According to DFT-r2SCAN, CdZnTe2 in No. 31 (biaxially strained by +1% in the (001) plane) has a cell volume per atom of 32.2 Å³/atom. According to GLLB-SC, Ba2ZrTiO6 in No. 38 (under uniaxial strain of +1% in the [100] direction) (remark: doubtful) has a me* of 1.04 m_e. According to DFT (LDA), ZrMoS4 in No. 10 (remark: doubtful: it includes the strain energy of another functional's geometry) has a formation energy of -1.12 eV/atom. At the PET-OMat-S (machine-learned potential) level, Ag4S3 in No. 166 (remark: without LO-TO splitting) shows a highest optical phonon frequency at Γ of 183 1/cm. According to DFT-PBEsol, GaIn2BP4 in No. 8 (pressure: 4 GPa) has a cell volume per atom of 19.5 Å³/atom. According to DFT-PBE, MgCa2Zn2O5 in R3m has a me* of 0.30 m_e. At the DFT-r2SCAN level, Ti2Ta3NbN6 in No. 187 (using the Hf2Ta3NbN6 cell parameters) shows a theoretical electronic band gap of 0.00 eV. At the PBE0 level, PbTiO3 in No. 38 shows a theoretical electronic band gap of 3.75 eV.